Simulation summary

PtPdNi2 (space group R3m), (11-20) surface, 4.0 Å film
functional: r2SCAN
density of states within about 0.2 eV of the Fermi level: 0.839 states/eV per atom
spin polarisation near the Fermi level: -58.35 %
largest spin moment on one atom: 1.069 μB

VCo4Al5(101) slab (space group No. 123), d_slab = 11.0 Å
functional: PBEsol
density of states within about 0.2 eV of the Fermi level: 0.696 states/eV per atom
spin polarisation near the Fermi level: -18.69 %
largest spin moment on one atom: 1.394 μB